- c-silicon, niobium in an interstitial position, spin-polarized, total moment 3 μB at charge state +2 and 2 μB at charge state +1: HSE (remark: such values missed their lab check) E(q = +2, Req of q = +1) − E(q = +2, Req of q = +2) 0.08 eV, Huang-Rhys parameter for charge state +2, from the relaxed geometry of charge state +1 2.8, accepting-mode phonon energy ħΩ for charge state +2, along the +2/+1 configuration coordinate 28 meV, E(q = +1, Req of q = +2) − E(q = +1, Req of q = +1) 0.08 eV, Huang-Rhys parameter for charge state +1, from the relaxed geometry of charge state +2 2.7, accepting-mode phonon energy ħΩ for charge state +1, along the +2/+1 configuration coordinate 29 meV
- amorphous 3:1:2 indium-gallium-zinc oxide, O vacancy holding one H (charge 0; as H on metal; the missing O was bonded to 3 In; nearest metals In at 2.0 Å, In at 2.2 Å, In at 2.4 Å, Zn at 3.4 Å and Zn at 3.5 Å): LAK on r²SCAN geometries (remark: not checked against measurements; a learned potential made the glass; it may ionize in a larger cell; this form is never the stable one in HSE06) square root of the second central moment of the full EPR spectrum due to In, Ga and H hyperfine interactions 768.5 mT, standard deviation of the full EPR spectrum due to In, Ga and H hyperfine splittings excluding the largest-contributing nucleus 83.7 mT, participation ratio P of the spin distribution (~170-atom cell, whole cell = 1) 0.028
- CH2CHNH2 adsorbed on Si-terminated NiSi2(111): rev-vdW-DF2 (remark: this method missed its lab check) Ead (negative = bound) -1.08 eV, formation energy taking CH4(g), NH3(g) and H2(g) as reference states 1.71 eV
- amorphous 2:1:1 indium-gallium-zinc oxide, O atom (bonded to 3 In and 1 Zn; 3.95 Å from the defect) at an O vacancy holding one H (charge +1; as H on metal; the missing O was bonded to 2 In and 1 Ga; nearest metals In at 2.1 Å, In at 2.4 Å, Zn at 2.6 Å, Ga at 2.7 Å and Zn at 3.1 Å): r²SCAN (remark: such values missed their lab check; a learned potential made the glass) C_Q (e²qQ/h) of ¹⁷O -2.50 MHz, electric field gradient asymmetry parameter 0.52
- CH(ads) on Ir(111), slab area 1.03 × 10⁻¹⁴ cm² per cell: RPBE//rev-vdW-DF2 average formation energy per adsorbate at a coverage of 1.0 nm⁻², relative to gas-phase CH4 and H2 0.82 eV, average formation energy per adsorbate at a coverage of 3.9 nm⁻², relative to gas-phase CH4 and H2 0.92 eV, average formation energy per adsorbate at a coverage of 5.8 nm⁻², relative to gas-phase CH4 and H2 1.00 eV, average formation energy per adsorbate at a coverage of 7.8 nm⁻², relative to gas-phase CH4 and H2 1.08 eV, average formation energy per adsorbate at a coverage of 9.7 nm⁻², relative to gas-phase CH4 and H2 1.18 eV, average formation energy per adsorbate at a coverage of 11.6 nm⁻², relative to gas-phase CH4 and H2 1.31 eV
- amorphous SiO2 with 4.1 OH/nm², reaction O-[C3H9Si]* + Hf(OtBu)4 → O-Hf(OtBu)3* + [C3H9Si]OtBu (Hf(OtBu)4 = tetrakis(tert-butoxo)hafnium) at a full inhibitor layer of (dimethylamino)trimethylsilane (bound by SiMe3(NMe2) + H* → SiC3H9* + C2H7N; 2.8 per nm²), surface cell area 1.45 nm², p = 10 Pa: transition-state theory on ωB97M-V//r²SCAN+rVV10 (remark: not checked against measurements; one patch of a glass that a learned potential made; the slab has a lower form; with estimated vibrations) log10(k/s⁻¹) from the adsorbed state at 250 °C -15.8
- reaction of adsorbed HI with adsorbed O to give adsorbed OH and adsorbed I on the Si-terminated (111) surface of CoSi2: optB88-vdW//rev-vdW-DF2 (remark: not checked against measurements) energy change of the surface reaction, each species adsorbed on its own -1.56 eV
- gas-phase dissociative electron attachment e⁻ + SnMe3(dmae) → SnMe2(dmae) + CH3⁻, dmae: 2-dimethylaminoethoxo: ωB97M-V//ωB97X-D3(BJ) (remark: not checked against measurements) thermochemical threshold Eth(0 K) 2.77 eV
- amorphous InGaZnO4 of low density (5.24 g/cm³), O atom (bonded to 2 In and 1 Ga; to 3 In without the defect; 3.65 Å from the defect) at interstitial H (charge -1; as a hydroxyl; nearest metals Zn at 2.5 Å, In at 2.5 Å, In at 2.6 Å, Zn at 2.6 Å and In at 3.6 Å): LAK on r²SCAN geometries (remark: such values missed their lab check; a learned potential made the glass; metals trap two of the electrons, and in HSE06 such forms are almost never as stable as charge +1; includes a lasting rearrangement of the glass; the sign means little, as η is near 1) C_Q (e²qQ/h) of ¹⁷O 3.94 MHz
- conversion of adsorbed CH3CNCH3 and adsorbed oxygen into adsorbed CH3NCCH2 and adsorbed OH on Cu(111): rev-vdW-DF2 (remark: not checked against measurements) energy change of the surface reaction, each species adsorbed on its own 0.24 eV
- wurtzite GaN with Sc on 8.33% of the cation sites, (0001) film at +2% biaxial strain, one quasi-random Ga44Sc4N48 cell: DFT-LDA (remark: the same calculation in r2SCAN+rVV10 missed its lab check) εxx^∞ (x ⊥ c) 5.95, ε∞ parallel to c 6.02
- gas-phase EI fragmentation PtOF2 + e⁻ → [PtF2]⁺ + O + 2e⁻: PBE0-D3(BJ)//ωB97X-D3(BJ) (remark: not checked against measurements) thermochemical threshold Eth(0 K) 13.78 eV